PtTmP (P-6m2); r2SCAN meta-GGA; mean Bader basin volume V_Bader of Tm 14.3 Å3; mean Bader basin volume V_Bader of Pt 22.5 Å3; mean Bader basin volume V_Bader of P 18.3 Å3
Ba2MgZn3In4 (P-4m2); r2SCAN meta-GGA; mean Bader basin volume V_Bader of Ba 28.5 Å3; mean Bader basin volume V_Bader of Mg 9.1 Å3; mean Bader basin volume V_Bader of Zn 22.9 Å3; mean Bader basin volume V_Bader of In 32.3 Å3
ZnRh6Cr5 (Immm); r2SCAN meta-GGA; mean Bader basin volume V_Bader of Cr 10.3 Å3; mean Bader basin volume V_Bader of Rh 16.7 Å3; mean Bader basin volume V_Bader of Zn 11.0 Å3
Th6C3N2H (C2/m); r2SCAN meta-GGA; mean Bader basin volume V_Bader of Th 21.8 Å3; mean Bader basin volume V_Bader of C 16.7 Å3; mean Bader basin volume V_Bader of N 14.6 Å3; mean Bader basin volume V_Bader of H 9.1 Å3
Ge3F8 (P21/c); r2SCAN+rVV10; mean Bader basin volume V_Bader of Ge 13.0 Å3; mean Bader basin volume V_Bader of F 13.0 Å3
Ru2YSb2 (I4/mmm); r2SCAN meta-GGA; mean Bader basin volume V_Bader of Y 17.3 Å3; mean Bader basin volume V_Bader of Ru 20.5 Å3; mean Bader basin volume V_Bader of Sb 23.3 Å3
MgSc2La6 (C2/m); r2SCAN meta-GGA; mean Bader basin volume V_Bader of La 35.6 Å3; mean Bader basin volume V_Bader of Sc 26.3 Å3; mean Bader basin volume V_Bader of Mg 28.8 Å3
Zr2ON2 (P1); r2SCAN meta-GGA; mean Bader basin volume V_Bader of Zr 10.9 Å3; mean Bader basin volume V_Bader of O 13.4 Å3; mean Bader basin volume V_Bader of N 15.0 Å3